Computed values

Compound, Theory, Remark, Result
orthorhombic GdAlO3(001)/orthorhombic Rb2PtS2(001), r2SCAN+rVV10, -, work of separation 0.36 J/m²; shortest interatomic distance across the interface 2.83 Å; interface dipole 0.88 eV
Hg0.1875Cd0.125Mg0.6875S/Al0.3125Ga0.6875As0.75Sb0.25 heterojunction grown on Ge(110), HSE06 + SOC, this method failed a lab check: barrier for electrons, conduction band offset (Al0.3125Ga0.6875As0.75Sb0.25 relative to Hg0.1875Cd0.125Mg0.6875S) 0.533 eV